PbCuAsO4(001) surface (space group P-1, No. 2), slab thickness = 15.0 Å | HSE | valence band maximum below the vacuum level: 7.2 eV
SrSbS2I(110) surface (space group P21/m, No. 11), slab thickness = 4.2 Å | SOGGA | valence band maximum below the vacuum level: 5.8 eV
Ga3InP3As(11-20) surface (space group R3m, No. 160), slab thickness = 5.9 Å | GGA-PBEsol | valence band maximum below the vacuum level: 5.3 eV
GaAsO4 (gallium arsenate) (space group C2221, No. 20), (110)-oriented surface, slab thickness = 10.0 Å | r²SCAN | valence band maximum below the vacuum level: 8.4 eV
tolovkite (IrSbS) (space group P213), (001) surface, 15.1 Å film | TASK | valence band maximum below the vacuum level: 4.9 eV
Zn2BeTe3(100) surface (space group Imm2, No. 44), slab thickness = 4.2 Å | HSE | valence band maximum below the vacuum level: 6.0 eV
HfTe5 (hafnium pentatelluride) (space group Cm, No. 8), two-dimensional crystal, N = 3 layers | LDA (remark: doubtful) | valence band maximum below the vacuum level: 4.9 eV
CuInS2 (space group R3m), (11-20) surface, 5.8 Å film | HSE | valence band maximum below the vacuum level: 5.4 eV [observed: CuInS2 (I-42d): ionisation energy = 5.05 eV]
GaIn3ScN5(11-20) surface (space group R3m, No. 160), slab thickness = 6.9 Å | rMS-RPBEl | valence band maximum below the vacuum level: 4.7 eV
Ga4InSb5(100) surface (space group Imm2, No. 44), slab thickness = 4.4 Å | HLE16 | valence band maximum below the vacuum level: 6.1 eV
CuLi4NCl2(100) surface (space group Immm, No. 71), slab thickness = 7.2 Å | HSE | valence band maximum below the vacuum level: 4.0 eV
Pb4SSe3(010) surface (space group C2/m, No. 12), slab thickness = 10.7 Å | r²SCAN | valence band maximum below the vacuum level: 4.6 eV
Li2KAsBr6(11-20) surface (space group R-3, No. 148), slab thickness = 13.4 Å | PBEsol+D3 | valence band maximum below the vacuum level: 6.6 eV
YNaSSe(11-20) surface (space group R3m, No. 160), slab thickness = 8.0 Å | vdW-DF3-opt2 | valence band maximum below the vacuum level: 5.2 eV
Pb2SeTe(100) surface (space group Pmn21, No. 31), slab thickness = 6.8 Å | WC | valence band maximum below the vacuum level: 4.6 eV
SnSe3(100) surface (space group P21/m, No. 11), slab thickness = 11.2 Å | rev-vdW-DF2 | valence band maximum below the vacuum level: 4.9 eV